DFT results

With DFT-PBEsol, we obtain for an isolated sheet of CoBrCl a largest local magnetic moment (spin contribution) of 2.427 μB.
With DFT (LDA), we obtain for rhombohedral Cd4MnS5 [R3m, no. 160] a largest local magnetic moment (spin contribution) of 3.987 μB.
With PBE+U, we obtain for Ba2EuGa2Al3 [P63/mmc] a largest local magnetic moment (spin contribution) of 6.770 μB.
With DFT (r2SCAN), we obtain for orthorhombic Ca2CoV2O8 [Cmce, no. 64] a largest local magnetic moment (spin contribution) of 2.670 μB.
Calculations on orthorhombic PdNi [Pmmn, no. 59] (spins alternating (110) planes) with DFT (r2SCAN) yield a largest local magnetic moment (spin contribution) of 0.881 μB.
Experimentally, unstrained Mn3O4 (hausmannite, I41/amd) has an ordered moment of 3.05 μB (for Mn, 29 K, octahedral B site). Calculations on orthorhombic manganomanganic oxide [Fdd2, no. 43] (-2.4% uniaxial strain along [001]) with LAK yield a largest local magnetic moment (spin contribution) of 4.347 μB.
Calculations on monoclinic Mn2SnMoO7 [Cm, no. 8] with DFT-PBE yield a largest local magnetic moment (spin contribution) of 4.577 μB.
With DFT-PBE, we obtain for zircon-type thulium orthovanadate a largest local magnetic moment (spin contribution) of 1.854 μB.
Calculations on trigonal SrBVO5 [P3_121, no. 152] with DFT (r2SCAN) yield a largest local magnetic moment (spin contribution) of 0.000 μB.
Calculations on KTl6VO6 [R-3m] with PBE+U yield a largest local magnetic moment (spin contribution) of 0.000 μB.
Calculations on rhombohedral MnPtO3 [R3c, no. 161] with DFT (r2SCAN) yield a largest local magnetic moment (spin contribution) of 4.158 μB.
With PBE+U, we obtain for tetragonal Ca3CoO4F [I4/mcm, no. 140] a largest local magnetic moment (spin contribution) of 2.960 μB.